Calculated properties

ordered MgLaAuSi1.5Ge0.5 (C2) was studied in PET-MAD-S 1.6 (machine-learned potential), where its bulk modulus K equals 82 GPa.
Cs4AuHCl2 (P2/m) was studied in r²SCAN, where its min. optical phonon freq. at Γ (imag. as negative) equals 22.81 1/cm.
Within MACE-MPA-0 (machine-learned potential), MgAgInGa (Cm) (remark: without LO-TO splitting) is found to have a highest-frequency Γ mode without LO–TO splitting of 188 1/cm.
CuGePSe (R3m) was studied in MN15-L, where its DOS near EF (about ±0.2 eV) equals 0.099 states/eV per atom.